- reaction Ru(Me-amd)2(CO)* → Ru(Me-amd)2* + CO* on Ru(10-11), Me-amd: N,N'-dimethylacetamidinate: RPBE//rev-vdW-DF2 (remark: this method puts whole depositions too far uphill) reaction energy (each species adsorbed separately) -0.38 eV
- cyclo[CCH(O)CHCHCHCH]* → cyclo[CCH(O)CCHCHCH]* + H* on Mo(111): rev-vdW-DF2 (remark: not checked against measurements) reaction energy (each species adsorbed separately) -0.14 eV